Calculated properties

When the (10-11) surface of LaAl2C2 (P-3m1) (11.0 Å film) is calculated with vdW-DF3-opt1, the density of electronic states g(E) within roughly 0.2 eV on either side of the Fermi level is 0.285 states/eV per atom.
We ran SCAN+rVV10 on a (100) film of ScGeTe (about 10 Å thick (on the ordered crystal's own axes)) (remark: doubtful) and found that its density of electronic states g(E) within roughly 0.2 eV on either side of the Fermi level is 0.473 states/eV per atom.
When the (001) surface of YRu4Sn6 (I-42m) (14.7 Å film) is calculated with r2SCAN, the density of electronic states g(E) within roughly 0.2 eV on either side of the Fermi level is 0.438 states/eV per atom.
We ran r2SCAN on a (0 0 1)-oriented surface of RhPt8Al2 (C2/m, No. 12) (17.7 Å thick film) and found that its density of electronic states g(E) within roughly 0.2 eV on either side of the Fermi level is 0.801 states/eV per atom.
When a (001) slab of IrRh2 (~11 Å thick) is calculated with HSE06, the density of electronic states g(E) within roughly 0.2 eV on either side of the Fermi level is 0.933 states/eV per atom.
When a (100) slab of MgAgCu2 (~10 Å slab cut parallel to {110} of the tetragonal parent structure, with Pd occupying the outermost Ag sites) is calculated with PBEsol (remark: doubtful), the density of electronic states g(E) within roughly 0.2 eV on either side of the Fermi level is 0.324 states/eV per atom.
We ran PBEsol on Mn2GaGe (I4mm, No. 107) and found that its density of electronic states g(E) within roughly 0.2 eV on either side of the Fermi level is 0.651 states/eV per atom, its ⟨vF⟩ is 1.973 10⁵ m/s and its spin polarisation near the Fermi level is 4.54 %.
When TiTa2Ge2 (P4/mbm) is calculated with HSE06, the density of electronic states g(E) within roughly 0.2 eV on either side of the Fermi level is 0.228 states/eV per atom.
We ran HSE06 on Ba2IrPdIn4 (Amm2, No. 38) and found that its density of electronic states g(E) within roughly 0.2 eV on either side of the Fermi level is 0.387 states/eV per atom.
We ran PBEsol on a (0 1 0)-oriented surface of Ce2Ni2Sn (Immm, No. 71) (11.5 Å thick film) and found that its density of electronic states g(E) within roughly 0.2 eV on either side of the Fermi level is 2.135 states/eV per atom, its spin polarisation near the Fermi level is 43.48 % and its largest atomic spin magnetic moment is 0.596 μ_B.
When Zr3Ti3GeSi2 (P-62m, No. 189) is calculated with WC, the density of electronic states g(E) within roughly 0.2 eV on either side of the Fermi level is 0.689 states/eV per atom.
When a (10-10)-oriented surface of Sr2CaAg3 (P-3m1, No. 164) (9.3 Å thick film) is calculated with r2SCAN, the density of electronic states g(E) within roughly 0.2 eV on either side of the Fermi level is 0.704 states/eV per atom.
We ran HSE06 on MnCo3Ga2 (Cmmm) (remark: doubtful: the cells may be in different spin or electronic states, so their differences needn't come from the stated change) and found that its density of electronic states g(E) within roughly 0.2 eV on either side of the Fermi level is 0.407 states/eV per atom and its spin polarisation near the Fermi level is -25.98 %.
When PdGaF6 (P-1, No. 2) is calculated with HSE06, the density of electronic states g(E) within roughly 0.2 eV on either side of the Fermi level is 0.507 states/eV per atom.
We ran vdW-DF2 on a (1 0 0)-oriented surface of Ta2NbGe2 (P4/mbm, No. 127) (6.8 Å thick film) and found that its density of electronic states g(E) within roughly 0.2 eV on either side of the Fermi level is 1.014 states/eV per atom.
We ran OFR2 on a (1 0 0)-oriented surface of LaRhNiSnAs (P4/nmm, No. 129) (4.3 Å thick film) and found that its density of electronic states g(E) within roughly 0.2 eV on either side of the Fermi level is 0.704 states/eV per atom.
We ran PBEsol on a (10-10)-oriented surface of NbCoP (P-62m, No. 189) (5.2 Å thick film) and found that its density of electronic states g(E) within roughly 0.2 eV on either side of the Fermi level is 1.345 states/eV per atom.
When a (1 0 1)-oriented surface of Zr2NbSi2 (P4/mbm, No. 127) (11.4 Å thick film) is calculated with r2SCAN, the density of electronic states g(E) within roughly 0.2 eV on either side of the Fermi level is 0.563 states/eV per atom.
We ran HSE06 on a (110) film of MgIr4 (about 13 Å thick ({210} on the underlying cubic axes)) and found that its density of electronic states g(E) within roughly 0.2 eV on either side of the Fermi level is 0.527 states/eV per atom.
We ran PBEsol on a (1 1 0)-oriented surface of Fe3CoPt4 (P4/mmm, No. 123) (7.6 Å thick film) and found that its density of electronic states g(E) within roughly 0.2 eV on either side of the Fermi level is 1.066 states/eV per atom, its spin polarisation near the Fermi level is -52.15 % and its largest atomic spin magnetic moment is 3.141 μ_B.
When the (001) surface of Cd4SnS5 (I4/mmm) (13.6 Å film) is calculated with SOGGA, the density of electronic states g(E) within roughly 0.2 eV on either side of the Fermi level is 0.146 states/eV per atom.
When a (1 1 0)-oriented surface of MgLa2 (P4/mmm, No. 123) (7.9 Å thick film) is calculated with r²SCAN+SOC, the density of electronic states g(E) within roughly 0.2 eV on either side of the Fermi level is 1.251 states/eV per atom.
We ran r²SCAN+SOC on a (1 0 0)-oriented surface of VPtGa (I4mm, No. 107) (9.7 Å thick film) and found that its density of electronic states g(E) within roughly 0.2 eV on either side of the Fermi level is 0.509 states/eV per atom.
When a (10-10)-oriented surface of BaRh2Zn (R-3m, No. 166) (7.7 Å thick film) is calculated with r2SCAN, the density of electronic states g(E) within roughly 0.2 eV on either side of the Fermi level is 0.837 states/eV per atom.